Calculated properties

Task: estimate the DFT-HSE06 result for HfTiMoCo (110) (F-43m, no. 216) (t_film = 6.6 Å).
Answer: density of electronic states g(E) within roughly 0.2 eV on either side of the Fermi level 0.836 states/eV per atom

Q: What does TPSS give for Ca4GeTe4S (I4, no. 79)?
A: The cell volume per atom is 30.2 Å³/atom.

Task: estimate the DFT-PBEsol result for Sr2FeNiO6 (Fm-3m, no. 225) (remark: doubtful).
Answer: degree of spin polarisation around EF -22.81 %

Q: What does DFT-HSE06 give for Cs2Rb2K4PdPt3Te8 (P1, no. 1) (remark: doubtful)?
A: The effective mass of electrons is 0.48 m_0.

Q: What does DFT-PBEsol give for Ir2ZnAl (P4/mmm, no. 123)?
A: The bulk elastic modulus is 243 GPa.

Task: estimate the r2SCAN+D3(BJ)-ATM result for a two-dimensional (2D) nanosheet of ordered W0.5Mo0.5S1.5Se0.5 (Pmc2_1, no. 26) (2-layer).
Answer: cleavage energy 0.34 J m⁻²

Q: What does DFT-HSE06 give for a neutral O interstitial in AlB4N5 (I-4) (30-atom cell)?
A: The calculated maximum bandgap in the neighbourhood of the Fermi energy is 5.362 eV and the calculated ε(lowest unoccupied) − ε(highest occupied) is 5.362 eV.

Task: estimate the HSE03+SOC result for CaTaN2 (10-10) (R-3m, no. 166) (t_film = 5.4 Å).
Answer: work function φ 3.74 eV

Task: estimate the TASK result for CdHg2STe2 (100) (Cmc2_1, no. 36) (t_film = 13.3 Å).
Answer: IP 5.54 eV

Q: What does rev-vdW-DF2 give for the neutral Se vacancy (site 1 of 3) in W3VS5Se3 (Pm, no. 6) (24-atom supercell)?
A: The density of electronic states g(E) within roughly 0.4 eV on either side of the Fermi level is 0.337 states/eV per atom.

Task: estimate the rev-vdW-DF2 result for Mg on the Pd site in B2 PdAl (Pm-3m, no. 221) (sublattice concentration 1/16).
Answer: density of electronic states g(E) within roughly 0.4 eV on either side of the Fermi level 0.320 states/eV per atom

Task: estimate the DFT-HSE06 result for Ca2Cu2Sn (C2/c, no. 15).
Answer: density of electronic states g(E) within roughly 0.2 eV on either side of the Fermi level 0.204 states/eV per atom